First-principles data

Task: estimate the GFN1-xTB (tight binding) result for Ge₃Si in P3m1 (+1.8% shear strain between [1-100] and [0001]).
Answer: energy relative to the unstrained cell 0.685 meV/atom and shear stress 0.502 GPa

Task: estimate the PET-MAD-S 1.6 (machine-learned potential) result for Pt3IrGe2Si2 in Pm (+3% biaxial strain in the (010) plane).
Answer: energy relative to the unstrained cell 17.46 meV/atom and mean in-plane stress, positive in tension 5.739 GPa

Task: estimate the optB88-vdW result for orthorhombic BaO₃Ti (-2% biaxial strain in the (001) plane).
Answer: energy relative to the unstrained cell 12.19 meV/atom and mean in-plane stress, positive in tension -7.323 GPa

Q: What does DFT (LDA) give for 2H-S₂Sn (-2.4% biaxial strain in the (0001) plane, other dimensions held)?
A: The energy relative to the unstrained cell is 14.65 meV/atom and the mean in-plane stress, positive in tension is -4.824 GPa.

Task: estimate the DFT-PBEsol result for AlInN₅Sc₃ in R3m (+3% biaxial strain in the (0001) plane) (remark: doubtful).
Answer: energy relative to the unstrained cell 27.75 meV/atom

Task: estimate the DFT (r2SCAN) result for Ba₂O₆SnTi in P4/mmm (+0.8% biaxial strain in the (001) plane).
Answer: energy relative to the unstrained cell 1.757 meV/atom and mean in-plane stress, positive in tension 2.582 GPa

Task: estimate the SevenNet-0 (machine-learned potential) result for Ba₂O₉SrTi₃ in Pmm2 (+4.5% shear strain between [100] and [001]) (remark: doubtful: the cells may differ in a second way, such as a distortion that only some of them made, so their differences needn't come from the stated change).
Answer: energy relative to the unstrained cell 6.092 meV/atom and shear stress 3.527 GPa

Q: What does PET-OMat-S (machine-learned potential) give for an isolated sheet of BrGe₂P (+2.4% uniaxial strain along a shortest lattice vector)?
A: The energy relative to the unstrained cell is 2.800 meV/atom and the uniaxial stress, positive in tension is 1.666 N/m.

Q: What does DFT-PBEsol give for GeN₈Si₅ in Pm (-2% biaxial strain in the (001) plane)?
A: The energy relative to the unstrained cell is 12.21 meV/atom and the mean in-plane stress, positive in tension is -9.168 GPa.

Q: What does DFT-PBE give for S in Pm-3m (+1.5% uniaxial strain along [111], other dimensions held) (remark: doubtful: the k-mesh, or the interpolation on it, may be too coarse)?
A: The energy relative to the unstrained cell is 0.286 meV/atom and the uniaxial stress, positive in tension is 1.249 GPa.

Q: What does DFT-PBE give for SiGe in Cm (+3% biaxial strain in the (001) plane, other dimensions held)?
A: The energy relative to the unstrained cell is 21.85 meV/atom and the mean in-plane stress, positive in tension is 4.941 GPa.

Q: What does GFN1-xTB (tight binding) give for MoS₄Se₄W₃ in P3m1 (-3% biaxial strain in the (0001) plane, other dimensions held)?
A: The energy relative to the unstrained cell is 22.44 meV/atom and the mean in-plane stress, positive in tension is -7.128 GPa.

Q: What does DFT-PBEsol give for BiCl₃ in Pm3̄m (-1% biaxial strain in the (001) plane)?
A: The energy relative to the unstrained cell is 2.534 meV/atom and the mean in-plane stress, positive in tension is -1.066 GPa.

Q: What does DFT-PBEsol give for AlAs₃Ga₃Sb in P3m1 (-2.4% biaxial strain in the (10-10) plane)?
A: The energy relative to the unstrained cell is 11.64 meV/atom and the mean in-plane stress, positive in tension is -3.285 GPa.

Task: estimate the DFT-PBE result for GeO₈Si₂Sn in C2 (-1.2% biaxial strain in the (100) plane).
Answer: energy relative to the unstrained cell 0.924 meV/atom and mean in-plane stress, positive in tension -0.480 GPa

Q: What does PET-OMAD-S (machine-learned potential) give for Ge₂HfPt in Pmn2₁ (+2% biaxial strain in the (001) plane, other dimensions held)?
A: The energy relative to the unstrained cell is 12.36 meV/atom and the mean in-plane stress, positive in tension is 5.393 GPa.

Task: estimate the DFT-PBEsol result for CaLiN in Pnma (+2% biaxial strain in the (001) plane).
Answer: energy relative to the unstrained cell 4.563 meV/atom and mean in-plane stress, positive in tension 2.811 GPa

Task: estimate the SevenNet-l3i5 (machine-learned potential) result for AlGa₂N₄Sc in Pm (+2% uniaxial strain along [010], other dimensions held).
Answer: energy relative to the unstrained cell 4.155 meV/atom and uniaxial stress, positive in tension 5.390 GPa

Task: estimate the Tersoff (force field) result for 4H-Ge in P6₃/mmc (-3% biaxial strain in the (10-10) plane).
Answer: energy relative to the unstrained cell 23.76 meV/atom and mean in-plane stress, positive in tension -5.856 GPa

Task: estimate the MACE-MPA-0 (machine-learned potential) result for MoN₃NbZr in P2₁/m (+2% uniaxial strain along [001], other dimensions held) (remark: doubtful: it relaxed to a cell whose proportions differ from the given one's by over 8%).
Answer: energy relative to the unstrained cell 5.765 meV/atom and uniaxial stress, positive in tension 8.123 GPa

Task: estimate the rigid-ion Morse (force field) result for BaO₆SrZr₂ in Fm3̄m (-2.4% biaxial strain in the (001) plane).
Answer: energy relative to the unstrained cell 25.18 meV/atom and mean in-plane stress, positive in tension -12.29 GPa

Q: What does DFT-PBEsol give for NbPS₄ in I4̄ (+1% biaxial strain in the (001) plane)?
A: The energy relative to the unstrained cell is 0.142 meV/atom and the mean in-plane stress, positive in tension is 0.092 GPa.

Task: estimate the SevenNet-l3i5 (machine-learned potential) result for HfMnO₃ in R3c (+1.5% biaxial strain in the (0001) plane).
Answer: energy relative to the unstrained cell 4.826 meV/atom and mean in-plane stress, positive in tension 4.179 GPa

Q: What does PET-MAD-S 1.6 (machine-learned potential) give for InLi₂Pd in F4̄3m (+2.25% uniaxial strain along [111], other dimensions held)?
A: The energy relative to the unstrained cell is 2.365 meV/atom and the uniaxial stress, positive in tension is 2.089 GPa.

Task: estimate the CHGNet 0.3.0 (machine-learned potential) result for AlGaSe₈V₂ in C2 (-1.5% biaxial strain in the (001) plane) (remark: doubtful: it relaxed to a cell whose proportions differ from the given one's by over 8%).
Answer: energy relative to the unstrained cell 0.598 meV/atom and mean in-plane stress, positive in tension -0.253 GPa

Task: estimate the DFT-PBE result for InAl2N3 in P3m1 (+3% uniaxial strain along [11-20], other dimensions held).
Answer: energy relative to the unstrained cell 9.692 meV/atom and uniaxial stress, positive in tension 8.189 GPa

Task: estimate the PET-MAD-S 1.6 (machine-learned potential) result for GeNi₂Si in Pmc2₁ (+1% biaxial strain in the (010) plane, other dimensions held).
Answer: energy relative to the unstrained cell 2.746 meV/atom and mean in-plane stress, positive in tension 3.388 GPa

Task: estimate the SevenNet-l3i5 (machine-learned potential) result for CrMnNb₂P₂ in Pmn2₁ (+3% shear strain between [100] and [010]).
Answer: energy relative to the unstrained cell 4.753 meV/atom and shear stress 3.723 GPa

Q: What does r2SCAN+rVV10 give for GaInSeTe in P3̄m1 (+2% biaxial strain in the (0001) plane)?
A: The energy relative to the unstrained cell is 5.787 meV/atom and the mean in-plane stress, positive in tension is 1.542 GPa.

Q: What does DFT-PBEsol give for TiSiO4 in C2 (+1% biaxial strain in the (001) plane)?
A: The energy relative to the unstrained cell is 2.044 meV/atom and the mean in-plane stress, positive in tension is 1.597 GPa.

Q: What does DFT-PBE give for MgH2MoO5 in P-1 (+2% uniaxial strain along [001])?
A: The energy relative to the unstrained cell is 1.030 meV/atom and the uniaxial stress, positive in tension is 1.555 GPa.

Q: What does DFT-PBEsol give for rock salt InN in Fm3̄m (-0.75% biaxial strain in the (001) plane)?
A: The energy relative to the unstrained cell is 1.543 meV/atom and the mean in-plane stress, positive in tension is -2.411 GPa.